In3Cd2ZnP3Se3 (space group Cm) / WC / me* 0.05 m₀
VNbSc2O8 (space group Amm2) / WC (remark: doubtful) / me* 1.30 m₀
MgBeSn2As4 (space group I-4) / HSE06 (remark: doubtful) / me* 0.10 m₀
NiPt2Ti3Si3 (space group Imm2) / r2SCAN+rVV10 / me* 1.50 m₀
NaN3 (space group C2/m) / r2SCAN+D3(BJ) / me* 1.02 m₀
YSiTe3 (space group P-31m), sheet, 1 layer / r2SCAN+rVV10 / me* 0.38 m₀
Sr5S4Se (space group C2/m) / r2SCAN+D3(BJ)-ATM (remark: doubtful) / me* 0.41 m₀
Ca5SrSe6 (space group C2/m) / r2SCAN+D3(BJ) (remark: doubtful) / me* 0.39 m₀
CrSeI (space group Pmmn), sheet, 1 layer / rVV10 / me* 0.49 m₀
Fr2PdH6 (space group Fm-3m) / HISS+SOC / me* 1.02 m₀
LaK3F6 (space group C2/m) / r2SCAN / me* 0.61 m₀
Ca4CdO5 (space group C2/m) / r2SCAN / me* 0.44 m₀